DFT results

formula, symmetry, system, method, remark, formation energy with Fermi level in mid gap [eV], most stable charge with Fermi level in mid gap [e]
monoclinic ordered Ga0.125Al0.875N, Cm, "Ag_Ga, chemically ordered alloy, elemental reservoirs (Δμ_i = 0 for all species)", r2SCAN with HSE06 band edges + a polaron self-interaction correction, not converged with the cell's size; not checked against measurements, 5.51, -1
YAl3N4, Cm, "Rh on Al's site, an ordered alloy, on the 2a site with 4 N neighbours at a mean 1.95 Å, with the pure elements as reservoirs", r2SCAN with HSE06 band edges, not checked against measurements, 5.40, 0.00